Computed values

With r2SCAN meta-GGA, we obtain for Sc₄NiZn (#216) a Sc-3d N(EF) per eV per Sc atom of 1.07, a Ni-3d N(EF) per eV per Ni atom of 0.26 and a Zn-3d N(EF) per eV per Zn atom of 0.015.
With r2SCAN meta-GGA, we obtain for YScSeS (#160) an Y-4d N(EF) per eV per Y atom of 0.21, a Sc-3d N(EF) per eV per Sc atom of 0.26, a Se-4p N(EF) per eV per Se atom of 0.016 and a S-3p N(EF) per eV per S atom of 0.014.
Calculations on La8Rh2C (C2/m) with r2SCAN meta-GGA yield a La-5d N(EF) per eV per La atom of 0.89, a La-4f N(EF) per eV per La atom of 0.084, a Rh-4d N(EF) per eV per Rh atom of 0.23 and a C-2p N(EF) per eV per C atom of 0.24.
Calculations on SrCa3Pd (Pmn21) with r²SCAN+rVV10 yield a Sr-4d N(EF) per eV per Sr atom of 0.76, a Ca-3d N(EF) per eV per Ca atom of 0.42 and a Pd-4d N(EF) per eV per Pd atom of 0.031.
With r2SCAN meta-GGA, we obtain for Sr₈RhAu₂ (#12) a Sr-4d N(EF) per eV per Sr atom of 0.60, a Rh-4d N(EF) per eV per Rh atom of 0.14 and an Au-5d N(EF) per eV per Au atom of 0.025.
Calculations on Y6Pd5Cu (Cmmm) with r2SCAN meta-GGA yield an Y-4d N(EF) per eV per Y atom of 0.71, a Pd-4d N(EF) per eV per Pd atom of 0.18 and a Cu-3d N(EF) per eV per Cu atom of 0.11.
Calculations on La₂YCoIn (#123) with r2SCAN meta-GGA yield a La-5d N(EF) per eV per La atom of 0.80, a La-4f N(EF) per eV per La atom of 0.12, an Y-4d N(EF) per eV per Y atom of 0.82, a Co-3d N(EF) per eV per Co atom of 0.30, an In-5s N(EF) per eV per In atom of 0.013 and an In-5p N(EF) per eV per In atom of 1.03.
With r2SCAN meta-GGA, we obtain for Ca₂Mg₃Zn (#194) a Ca-3d N(EF) per eV per Ca atom of 0.66 and a Zn-3d N(EF) per eV per Zn atom of 0.004.
Calculations on MnCo2Ni5 (Fmm2) with r2SCAN meta-GGA yield a Mn-3d N(EF) per eV per Mn atom of 0.26, a Co-3d N(EF) per eV per Co atom of 0.92 and a Ni-3d N(EF) per eV per Ni atom of 0.61.
Calculations on Ba2Sr3Al5Sn (P-6m2) with r2SCAN meta-GGA yield a Ba-5d N(EF) per eV per Ba atom of 0.14, a Sr-4d N(EF) per eV per Sr atom of 0.23, an Al-3p N(EF) per eV per Al atom of 0.24, a Sn-5s N(EF) per eV per Sn atom of 0.005 and a Sn-5p N(EF) per eV per Sn atom of 0.22.
With r2SCAN meta-GGA, we obtain for LaNi₂Au₃ (#44) a La-5d N(EF) per eV per La atom of 0.14, a La-4f N(EF) per eV per La atom of 0.036, a Ni-3d N(EF) per eV per Ni atom of 0.39 and an Au-5d N(EF) per eV per Au atom of 0.041.
With r²SCAN+rVV10, we obtain for Y₄IrTe₂S (#10) an Y-4d N(EF) per eV per Y atom of 0.82, an Ir-5d N(EF) per eV per Ir atom of 0.18, a Te-5s N(EF) per eV per Te atom of 0.012, a Te-5p N(EF) per eV per Te atom of 0.12 and a S-3p N(EF) per eV per S atom of 0.068.